Calculations on an isolated neutral Cr–Tl atom pair (head-on approach along the lowest potential curve found, at the stated c.m. energy) with scalar-relativistic CCSD(T) (remark: not checked against measurements; lacks spin-orbit coupling, which matters here; less sure, as one determinant describes the pair poorly) yield a turning-point distance for a collision energy of 30 eV of 1.456 Å.